* melt-quenched amorphous InGaZnO4 (quench rate 3 K/ps), O atom (of a hydroxyl; neighbours Ga at 1.84 Å (which has 4 O), In at 2.12 Å (5 O); H at 1.004 Å; 1.0 Å from the defect) at interstitial H (charge +1; as a hydroxyl; nearest metals Ga at 2.4 Å, In at 2.6 Å, Zn at 2.7 Å, Zn at 2.7 Å and Ga at 2.9 Å), broadened by 1 eV, energy scale aligned to the experimental peak of ZnO: LAK with a full core hole on r²SCAN geometries (remark: such values missed their lab check; a learned potential made the glass) oxygen K-edge photoabsorption onset (defined by σ reaching 0.25 Mb) 533.49 eV, centre of gravity of the oxygen K-edge X-ray absorption spectrum over 528–548 eV 539.55 eV, O K-edge XAS peak position (1st of 2 peaks) 537.0 eV, O K-edge NEXAFS peak energy (2nd peak out of 2) 539.7 eV